DFT results

harmonic transition-state theory on optB88-vdW//rev-vdW-DF2 gives the reaction CF3C(O)CC(O)CF2O* → CF3C(O)CC(O)CFO* + F* on Cu(111) (remark: the same calculation in rev-vdW-DF2 missed its lab check on barriers) a base-10 logarithm of the forward reaction rate constant in s⁻¹ at 200 °C of 10.4, a base-10 logarithm of the forward reaction rate constant in s⁻¹ at 300 °C of 10.8, a base-10 logarithm of the forward reaction rate constant in s⁻¹ at 400 °C of 11.1 and a log10 of the reverse rate constant in s⁻¹ at 300 °C, per site at unit coverages of 5.2. harmonic transition-state theory on rev-vdW-DF2 gives the reaction CH3NH* → CH3* + NH* on N-terminated ε-TaN(10-11) (remark: this method missed its lab check on barriers) a base-10 logarithm of the forward reaction rate constant in s⁻¹ at 200 °C of 0.1, a base-10 logarithm of the forward reaction rate constant in s⁻¹ at 300 °C of 2.4, a base-10 logarithm of the forward reaction rate constant in s⁻¹ at 400 °C of 4.0 and a log10 of the reverse rate constant in s⁻¹ at 300 °C, per site at unit coverages of -7.5. harmonic transition-state theory on r2SCAN+rVV10//rev-vdW-DF2 gives the reaction cyclo[C(CHCH3)CHCHCHCHCH]* + O* → cyclo[C(CHCH2)CHCHCHCHCH]* + OH* on Mo(321) (remark: the same calculation in rev-vdW-DF2 missed its lab check on barriers) a base-10 logarithm of the per-site forward rate constant in s⁻¹ at 200 °C and unit coverages of -0.5, a base-10 logarithm of the per-site forward rate constant in s⁻¹ at 300 °C and unit coverages of 1.7, a base-10 logarithm of the per-site forward rate constant in s⁻¹ at 400 °C and unit coverages of 3.3 and a log10 of the reverse rate constant in s⁻¹ at 300 °C, per site at unit coverages of 4.0. harmonic transition-state theory on rev-vdW-DF2 gives the reaction (MeCp)* → cyclo[C(CH2)CHCHCHCH]* + H* on Ru(0001) (remark: this method missed its lab check on barriers) a base-10 logarithm of the forward reaction rate constant in s⁻¹ at 200 °C of 11.7, a base-10 logarithm of the forward reaction rate constant in s⁻¹ at 300 °C of 11.9, a base-10 logarithm of the forward reaction rate constant in s⁻¹ at 400 °C of 12.0 and a log10 of the reverse rate constant in s⁻¹ at 300 °C, per site at unit coverages of 6.6. harmonic transition-state theory on r2SCAN+rVV10//rev-vdW-DF2 gives the elementary step CH3C* → CH3* + C* on IrAl(110) with mixed Al/Ir termination (remark: the same calculation in rev-vdW-DF2 missed its lab check on barriers) a base-10 logarithm of the forward reaction rate constant in s⁻¹ at 200 °C of -9.9, a base-10 logarithm of the forward reaction rate constant in s⁻¹ at 300 °C of -5.9, a base-10 logarithm of the forward reaction rate constant in s⁻¹ at 400 °C of -3.1 and a log10 of the reverse rate constant in s⁻¹ at 300 °C, per site at unit coverages of 4.1. harmonic transition-state theory on RPBE//rev-vdW-DF2 gives the reaction PF3* → PF2* + F* on Si-terminated MnP-type RhSi(011) (axes b < a < c) a base-10 logarithm of the forward reaction rate constant in s⁻¹ at 200 °C of 5.9, a base-10 logarithm of the forward reaction rate constant in s⁻¹ at 300 °C of 7.0, a base-10 logarithm of the forward reaction rate constant in s⁻¹ at 400 °C of 7.8, a log10 of the reverse rate constant in s⁻¹ at 300 °C, per site at unit coverages of -0.3 and a log₁₀ of the surface reaction probability per collision from the gas phase at 300 °C of -5.0. harmonic transition-state theory on RPBE//rev-vdW-DF2 predicts that B–O bond cleavage in adsorbed BO on Ir(211), leaving B* and O* (remark: the barrier may be too low, as DFT didn't follow the whole path) has a base-10 logarithm of the forward reaction rate constant in s⁻¹ at 200 °C of -3.6, a base-10 logarithm of the forward reaction rate constant in s⁻¹ at 300 °C of -0.8, a base-10 logarithm of the forward reaction rate constant in s⁻¹ at 400 °C of 1.2 and a log10 of the reverse rate constant in s⁻¹ at 300 °C, per site at unit coverages of 0.5. harmonic transition-state theory on optB88-vdW//rev-vdW-DF2 predicts that AlH(CH3)2* → AlH(CH3)* + CH3* on acac-precovered, Al-terminated θ-CuAl2(001) (2.2 acac/nm²) (1.83 nm² cell, acac: acetylacetonate) (remark: the same calculation in rev-vdW-DF2 missed its lab check on clean surfaces' barriers; the surface itself rearranges; the layer rearranges into a lower form than its reference; the layer has a lower arrangement that the search missed; counts from the reactant's rearranged layer) has a base-10 logarithm of the forward reaction rate constant in s⁻¹ at 200 °C of 12.6, a base-10 logarithm of the forward reaction rate constant in s⁻¹ at 300 °C of 12.6 and a base-10 logarithm of the forward reaction rate constant in s⁻¹ at 400 °C of 12.6. harmonic transition-state theory on rev-vdW-DF2 predicts that the reaction C2H4* → CH2CH* + H* on Co/Si-terminated CoSi(100) (remark: this method missed its lab check on barriers) has a base-10 logarithm of the forward reaction rate constant in s⁻¹ at 200 °C of 1.5, a base-10 logarithm of the forward reaction rate constant in s⁻¹ at 300 °C of 3.4, a base-10 logarithm of the forward reaction rate constant in s⁻¹ at 400 °C of 4.6, a log10 of the reverse rate constant in s⁻¹ at 300 °C, per site at unit coverages of 4.5 and a log₁₀ of the surface reaction probability per collision from the gas phase at 300 °C of -1.9. harmonic transition-state theory on RPBE//rev-vdW-DF2 gives Al(CH3CH(CH2)CH3)2(acac)* dissociation into Al(CH3CH(CH2)CH3)2* and acac* on Al/Rh-terminated RhAl(110) (acac: acetylacetonate) (remark: the barrier may be too low, as DFT didn't follow the whole path; DFT didn't follow the whole path; the reactant is unbound in this method, so this means little) a base-10 logarithm of the forward reaction rate constant in s⁻¹ at 200 °C of 10.9, a base-10 logarithm of the forward reaction rate constant in s⁻¹ at 300 °C of 11.9 and a base-10 logarithm of the forward reaction rate constant in s⁻¹ at 400 °C of 12.5. harmonic transition-state theory on rev-vdW-DF2 predicts that the reaction Rh(Me-amd)(CO)2* + O* → Rh(CH3NC(CH3)NCH2)(CO)2* + OH* on Rh(111) (Me-amd: N,N'-dimethylacetamidinate) (remark: this method missed its lab check on barriers) has a base-10 logarithm of the per-site forward rate constant in s⁻¹ at 200 °C and unit coverages of 0.7, a base-10 logarithm of the per-site forward rate constant in s⁻¹ at 300 °C and unit coverages of 2.8 and a base-10 logarithm of the per-site forward rate constant in s⁻¹ at 400 °C and unit coverages of 4.2. harmonic transition-state theory on r2SCAN+rVV10//rev-vdW-DF2 gives Ti(NH2)F2* → Ti(HF)(NH)F* on N/Ti-terminated TiN(100) (remark: the same calculation in rev-vdW-DF2 missed its lab check on barriers; only an estimate, as no saddle converged) a base-10 logarithm of the forward reaction rate constant in s⁻¹ at 200 °C of -11.1, a base-10 logarithm of the forward reaction rate constant in s⁻¹ at 300 °C of -6.6, a base-10 logarithm of the forward reaction rate constant in s⁻¹ at 400 °C of -3.5 and a log10(k_rev/s⁻¹) at 300 °C of 12.7. harmonic transition-state theory on rev-vdW-DF2 predicts that Al–ligand bond cleavage on Al-terminated Al3Ta(110) (Al(CH3CH(CH2)CH3)Br* → AlBr* + CH3CH(CH2)CH3*) (remark: this method missed its lab check on barriers) has a base-10 logarithm of the forward reaction rate constant in s⁻¹ at 200 °C of 0.8, a base-10 logarithm of the forward reaction rate constant in s⁻¹ at 300 °C of 2.8 and a base-10 logarithm of the forward reaction rate constant in s⁻¹ at 400 °C of 4.2. harmonic transition-state theory on optB88-vdW//rev-vdW-DF2 predicts that the reaction SiCl2I* → SiCl2* + I* on Si-terminated tetragonal MoSi2(112) (remark: the same calculation in rev-vdW-DF2 missed its lab check on barriers) has a base-10 logarithm of the forward reaction rate constant in s⁻¹ at 200 °C of 9.8, a base-10 logarithm of the forward reaction rate constant in s⁻¹ at 300 °C of 10.3, a base-10 logarithm of the forward reaction rate constant in s⁻¹ at 400 °C of 10.6 and a log10 of the reverse rate constant in s⁻¹ at 300 °C, per site at unit coverages of 7.3. harmonic transition-state theory on optB88-vdW//rev-vdW-DF2 gives SiH2Cl2_ad → SiH2Cl_ad + Cl_ad on PtSi (011) (Si-terminated, axes b < a < c) (remark: the same calculation in rev-vdW-DF2 missed its lab check on barriers) a base-10 logarithm of the forward reaction rate constant in s⁻¹ at 200 °C of 6.9, a base-10 logarithm of the forward reaction rate constant in s⁻¹ at 300 °C of 7.8, a base-10 logarithm of the forward reaction rate constant in s⁻¹ at 400 °C of 8.5, a log10 of the reverse rate constant in s⁻¹ at 300 °C, per site at unit coverages of -2.9 and a log₁₀ of the surface reaction probability per collision from the gas phase at 300 °C of -4.1. harmonic transition-state theory on RPBE//rev-vdW-DF2 predicts that TiCl2* + H* → TiCl* + HCl* on Al-terminated Al3Ti(110) has a base-10 logarithm of the per-site forward rate constant in s⁻¹ at 200 °C and unit coverages of -2.7, a base-10 logarithm of the per-site forward rate constant in s⁻¹ at 300 °C and unit coverages of 0.3, a base-10 logarithm of the per-site forward rate constant in s⁻¹ at 400 °C and unit coverages of 2.4 and a log10 of the reverse rate constant in s⁻¹ at 300 °C, per site at unit coverages of 11.5.